Computed values

## trigonal C4 Hf2 Si1 Ti1(11-20) slab [P3m1, trigonal], 5.1 Å film
optB88-vdW results
CBM depth below vacuum: 2.65 eV

## hexagonal As1 Mn1 Nb1(10-10) slab [P-62m, hexagonal], 5.6 Å film
r²SCAN results
remark: not the ground state
electronic density of states near the Fermi level (within about 0.2 eV): 0.546 states/eV per atom
degree of spin polarisation around E_F: 17.44 %
maximum local spin moment: 3.963 μB